Computed values

tetragonal tungsten bronze K2LaTa5O15 by r2SCAN+SOC -> spin-splitting energy ΔE (VB) 0.00 meV, coefficient α of the SOC-induced valence-band spin splitting 0.00 eV Å, conduction-band spin splitting 0.00 meV, spin-splitting strength α in the conduction band 0.00 eV Å
Sr4PbCl10 [I4/m, tetragonal] by r2SCAN+SOC -> spin-splitting energy ΔE (VB) 0.00 meV, coefficient α of the SOC-induced valence-band spin splitting 0.00 eV Å, conduction-band spin splitting 0.00 meV, spin-splitting strength α in the conduction band 0.00 eV Å
FrAg2CuSe2 [C2/m] by r2SCAN+SOC -> spin-splitting energy ΔE (VB) 0.00 meV, coefficient α of the SOC-induced valence-band spin splitting 0.00 eV Å, conduction-band spin splitting 0.00 meV, spin-splitting strength α in the conduction band 0.00 eV Å
RbYSe2 [R-3m, rhombohedral] by r2SCAN+SOC -> spin-splitting energy ΔE (VB) 0.00 meV, coefficient α of the SOC-induced valence-band spin splitting 0.00 eV Å, conduction-band spin splitting 0.00 meV, spin-splitting strength α in the conduction band 0.00 eV Å
KNbOCl4 [C2, monoclinic] by r2SCAN+SOC -> spin-splitting energy ΔE (VB) 6 meV, conduction-band spin splitting 0.00 meV
In2Sn2S5 [C2/m, monoclinic] by r2SCAN+SOC -> spin-splitting energy ΔE (VB) 0.00 meV, coefficient α of the SOC-induced valence-band spin splitting 0.00 eV Å, conduction-band spin splitting 0.00 meV, spin-splitting strength α in the conduction band 0.00 eV Å
Bi4Te3Se3 [Cm, monoclinic] by r2SCAN+SOC -> spin-splitting energy ΔE (VB) 41 meV, conduction-band spin splitting 68 meV, spin-splitting strength α in the conduction band 1.1 eV Å
Sr2ThS4 [Pbam, orthorhombic] by r2SCAN+SOC -> spin-splitting energy ΔE (VB) 0.00 meV, coefficient α of the SOC-induced valence-band spin splitting 0.00 eV Å, conduction-band spin splitting 0.00 meV, spin-splitting strength α in the conduction band 0.00 eV Å
Tl2YInCl6 [R3] by r2SCAN+SOC -> spin-splitting energy ΔE (VB) 0.00 meV, conduction-band spin splitting 120 meV
FrSrAs [P4/nmm, tetragonal] by r2SCAN+SOC -> spin-splitting energy ΔE (VB) 0.00 meV, coefficient α of the SOC-induced valence-band spin splitting 0.00 eV Å, conduction-band spin splitting 0.00 meV, spin-splitting strength α in the conduction band 0.00 eV Å
AgGaCr2O8·2H2O [P-1, triclinic] by r2SCAN+SOC -> spin-splitting energy ΔE (VB) 0.00 meV, coefficient α of the SOC-induced valence-band spin splitting 0.00 eV Å, conduction-band spin splitting 0.00 meV, spin-splitting strength α in the conduction band 0.00 eV Å
LaBiSe3 [Pnma, orthorhombic] by r2SCAN+SOC -> spin-splitting energy ΔE (VB) 0.00 meV, coefficient α of the SOC-induced valence-band spin splitting 0.00 eV Å, conduction-band spin splitting 0.00 meV, spin-splitting strength α in the conduction band 0.00 eV Å